[PBEsol] InAs (F-43m), under a constant hydrostatic pressure of 4 GPa, in tension along [111], other stresses relaxed, stress and strain counted from the hydrostatic state (remark: not checked against measurements): ideal strength in tension (first peak of the true stress vs. strain curve) = 15.1 GPa, engineering strain corresponding to the ideal tensile strength = 22.5 %
[r2SCAN] GaN (P63mc), ordered alloy with Si on 1 of 8 Ga sites, wurtzite, charge-neutral Ga7SiN8 supercell, space group P3m1, uniaxial tension along [0001], other stress components relaxed (remark: not checked against measurements; earlier instabilities weren't tested): ideal strength in tension (first peak of the true stress vs. strain curve) = 23.9 GPa, engineering strain corresponding to the ideal tensile strength = 12.5 %, ideal tensile strength change (σ_alloy − σ_host)/σ_host = -31.0 %
[r2SCAN] GeTe (R3m), polar rhombohedral structure, uniaxial tension along [2-1-10], other stresses relaxed (remark: this method missed its lab check; in r2SCAN an instability sets in before the peak): ideal strength in tension (first peak of the true stress vs. strain curve) = 8.04 GPa, ideal strength to Young's modulus ratio = 0.124
[r2SCAN] Mo (Im-3m), ordered alloy with La on 1 of 16 Mo sites, charge-neutral Mo15La cell with Pm-3m symmetry, uniaxial tensile loading along [100], all other stress components relaxed to zero (remark: not checked against measurements; earlier instabilities weren't tested): ideal strength in tension (first peak of the true stress vs. strain curve) = 24.0 GPa, engineering strain corresponding to the ideal tensile strength = 10.5 %, ideal tensile strength change (σ_alloy − σ_host)/σ_host = -24.0 %
[r2SCAN] Co (P63/mmc), [2-1-10] tensile deformation with full transverse and shear relaxation (remark: the same calculation in PBEsol missed its lab check; the functionals may not fail in the same way; this functional wrongly puts hcp cobalt above fcc, which may make its peak early; the crystal gives way abruptly): ideal strength in tension (first peak of the true stress vs. strain curve) = 3.34 GPa
[RPBE] O2Ru (P42/mnm), rutile structure, uniaxial tensile stress along [110] (remark: the same calculation in r2SCAN missed its lab check; in r2SCAN an instability sets in before the peak; the crystal gives way abruptly): ideal strength in tension (first peak of the true stress vs. strain curve) = 21.2 GPa
[r2SCAN] ZnTe (F-43m), in tension along [110], other stresses relaxed (remark: this method missed its lab check): ideal strength in tension (first peak of the true stress vs. strain curve) = 7.70 GPa, ideal strength to Young's modulus ratio = 0.113
[RPBE] Al3Ni (Pnma), D0_11 (Fe3C-type), axes ordered c < a < b, [010] tensile loading, lateral stresses relaxed to zero (remark: the same calculation in r2SCAN missed its lab check; in r2SCAN an instability sets in before the peak): ideal strength in tension (first peak of the true stress vs. strain curve) = 12.4 GPa
[r2SCAN] HfSi2 (Cmcm), C49 phase (c < a < b setting), uniaxial tension along [100], lateral stresses relaxed (remark: this method missed its lab check; in r2SCAN an instability sets in before the peak): ideal strength in tension (first peak of the true stress vs. strain curve) = 24.5 GPa, ideal strength to Young's modulus ratio = 0.116
[PBEsol] substitutionally Sb-doped Σ9 (221)[1-10] symmetric tilt boundary in fcc Cu, boundary decorated with one Sb atom per 0.39 nm², elongated along its normal at 0 K with the cross-section held fixed, bicrystal cell of 80 sites, smallest width 5.1 Å, interboundary distance 12 Å (remark: not checked against measurements; usually a few % past an instability): theoretical tensile strength from the maximum of the normal stress–strain curve = 14.7 GPa
[PBEsol] PtSi (Pnma), MnP structure with b < a < c, under uniaxial tensile stress in the [001] direction (remark: the same calculation in r2SCAN missed its lab check; in r2SCAN the structure is unstable, or nearly so, even before it's strained; earlier instabilities weren't tested): ideal strength in tension (first peak of the true stress vs. strain curve) = 16.0 GPa
[r2SCAN] CoSi2 (Fm-3m), C1 (fluorite) structure, fully relaxed tensile deformation in the [211] direction (remark: this method missed its lab check; in r2SCAN an instability sets in before the peak): ideal strength in tension (first peak of the true stress vs. strain curve) = 32.6 GPa, ideal strength to Young's modulus ratio = 0.149